HSE06 on r2SCAN geometries predicts that Ge_Si at a 60-degree perfect dislocation in silicon in Fd-3m (Burgers vector 1/2⟨110⟩, line along ⟨110⟩, glide plane (111), core structure: glide set, with a 5/7 ring and its core atoms paired along the line, one defect per 15.4 Å of line) (remark: not checked against measurements) has a thermodynamically stable defect charge state at the core, midgap Fermi level of 0.00 e and a ground-state charge of the defect in bulk material away from the dislocation, EF at the middle of the band gap of 0.00 e. LAK on r2SCAN geometries gives an O atom (bonded to 4 In at 2.14 to 2.38 Å) in glassy In2O3 (quenched structure 6, no defects) (remark: such values missed their lab check; a learned potential made the glass; the sign means little, as η is near 1) a ¹⁷O C_Q of 2.83 MHz. LDA on r2SCAN+rVV10 geometries gives a freestanding ZnO thin film with (10-10) orientation and 6 cation layers derived from the wurtzite structure (P63mc) (1 Mg (on Zn) per 34 Å² 2×1 cell, clean faces, dopants at the film centre) (remark: not checked against measurements) a solution energy (taking up rock-salt MgO and giving off wurtzite ZnO) of 0.258 eV per Mg and a magnitude of the change in the vacuum-level step ΔE_vac due to doping of 0.01 eV. LDA gives (Ga, F) co-substituted perovskite BaZrO3 (1 Ga on Zr sites and 1 F on O sites per 8 formula units) (lowest-energy config. found, stress = 0, SG P1, pseudocubic a ≤ b ≤ c) (remark: not checked against measurements; functionals disagree on whether it's polar; the cell is polar, so this may be a frozen ferroelectric's response; its symmetry isn't settled; includes local shifts around the defects) an ionic polarization calculated from formal charges of 1.5 μC/cm2.